Compound, Symmetry, System, Method, Remark, Result
"a 5-atom Fe cluster on a free monolayer of MoS2, with one top S in 16 missing", -, lowest flat-lying form, r2SCAN+rVV10, the flat form isn't level, "minimum intra-cluster Fe-Fe bond length 2.28 angstrom; nearest-neighbour distance to surface S 2.15 angstrom; cluster charge by Bader (QTAIM) partitioning 1.84 e; cluster-projected net spin moment, Hirshfeld scheme 15.0 Bohr magnetons; cluster–support adhesion energy, E_adh (gas-phase cluster fixed in the adsorbed geometry as reference, positive for binding) 6.81 eV"
reaction SiBr* → Br* + Si* on Si-terminated ZrSi2(021) (axes c < a < b), -, -, RPBE//rev-vdW-DF2, -, activation energy (Ea) relative to the adsorbed reactant state 0.77 eV
a-InZnO (In:Zn = 1:2), -, "O atom (bonded to 3 In; 3.25 Å from the defect) at interstitial H (charge -1; as a hydroxyl; nearest metals In at 2.5 Å, In at 2.6 Å, In at 2.8 Å, In at 2.9 Å and In at 3.3 Å)", LAK on r2SCAN geometries, "such values missed their lab check; a learned potential made the glass; metals trap two of the electrons, and in HSE06 such forms are almost never as stable as charge +1; includes a lasting rearrangement of the glass", NQCC C_Q for ¹⁷O 4.59 MHz
"elementary step SiH₃CH₃* → SiH₂CH₃* + H* on the Cl-precovered (6.3 per nm²) Si-terminated PtSi(011) surface, axes b < a < c", -, slab area 1.58 × 10⁻¹⁴ cm² per cell, harmonic transition-state theory on RPBE//rev-vdW-DF2, "the surface itself rearranges; the reactant is unbound in this method, so this means little", log₁₀ of the forward rate constant kf (s⁻¹) at 200 °C -2.0; log₁₀ of the forward rate constant kf (s⁻¹) at 300 °C 0.2; log₁₀ of the forward rate constant kf (s⁻¹) at 400 °C 1.7
monoclinic hafnium(IV) oxide, "P2₁/c, no. 14", "Sn–Si complex (SnHf–SiHf), charge +1, spin 1/2, about C1 symmetry, nucleus: Hf with 7 O at 2.02 to 2.28 Å, 2.15 Å from the atom with the most spin", DD-PBE0 on HSE06 geometries, -, spin-up minus spin-down electron count in the atom's Voronoi cell -0.004 electrons
the reaction Al(C2H5)2Cl* → Al(C2H5)Cl* + C2H5* on Al-terminated NiAl(100), -, -, r2SCAN+rVV10//rev-vdW-DF2, the same calculation in rev-vdW-DF2 missed its lab check, activation energy (Ea) relative to the adsorbed reactant state 0.20 eV; ETS relative to the gas-phase reactant -2.08 eV
c-boron nitride, -, "B on the N site (BN), charge +3, spin 1/2, about C1 symmetry, nucleus: B with 3 N at 1.48 to 1.60 Å and 1 B at 1.67 Å, 1.67 Å from the atom with the most spin", r2SCAN on HSE06 geometries, "this charge is never the stable one; the sign means little, as η is near 1", e²qQ/h for ¹¹B 1.74 MHz
a shorted capacitor of tetragonal (P4mm) PbTiO3 (001) between VN(001) electrodes, -, "16 cation planes thick, ending in TiO2 below and PbO above, rock-salt VN strained to fit the film, abrupt single-domain model, polarized away from the top interface", r2SCAN+rVV10, "not checked against measurements; the electrode is strained by up to 5.3%; sensitive to the k-mesh; carriers spilled into the film in r2SCAN+rVV10, so barriers and fields reflect a pinned band edge, not the interface", electric displacement D at the film center 89.5 μC/cm²
Pt(111)/w-Al₀.₆₇Sc₀.₃₃N(0001)/Pt(111) capacitor in short circuit, -, "8 cation planes thick, ordered alloy with zigzag chains of the rarer cation, fcc Pt strained to fit the film, abrupt single-domain model, polarized from bottom to top, with one added H atom in the layer of cation plane 6 from the bottom, one per 55 Å², neutral cell", spin-polarized r2SCAN+rVV10 on geometries relaxed without spin, not checked against measurements, raw formation energy of an added H atom with respect to H₂ at 0 K 0.40 eV
Al₂O₃ on InGaZnO₄ (both amorphous), -, Zn atom (bonded to 3 O at 1.85 to 1.99 Å; 3.9 Å from the defect's centre; 0.4 Å into the amorphous InGaZnO4 from the interface) at N on O's site with added H (charge +6; 3.7 Å into the amorphous InGaZnO4 from the interface) in a stack, PBEsol ΔSCF on HSE06 geometries, atoms' shifts narrowly missed their lab check; one small model of the interface; includes a wider rearrangement of the stack; an unsure alignment; atoms move off their sites, "Zn 2p core-level shift with respect to the mean binding energy in the interior of a-InGaZnO₄ without the defect 1.82 eV; initial-state component of the Zn 2p binding-energy shift, referenced to the average peak position inside the pristine a-InGaZnO₄ 1.79 eV; total minus initial-state Zn 2p BE shift, both measured from the mean line inside the amorphous InGaZnO₄ with the defect absent 0.03 eV"
"the aqueous cleavage of the Si-H bond of Si-H at a corner of a ten-atom cage cut from silicon and capped with H, as on a (111) face (a cluster model of silicon) by water (helped by H3PO4)", -, "3 further explicit waters, etchant at 1 mol/L, associative path", ωB97M-V/C-PCM//B3LYP-D4, this method missed its lab check, ΔG‡ at 25 °C (maximum rise in G from the reactants or any prior minimum) 172.7 kJ/mol; log10 of the Eyring rate constant per bond (s⁻¹) at 25 °C and 1 M etchant -17.5
aqueous-phase reaction between HOCl and Ge(OH)(GeH₃)₃ forming HCl and Ge(OH)(GeH₃)₂(OGeH₃), -, "un-ionized molecules at 1 M in pure water, without explicit solvation", r2SCAN-D4/SMD//B3LYP-D4, checked against only a few measurements, ΔG of reaction (25 °C) -275.4 kJ/mol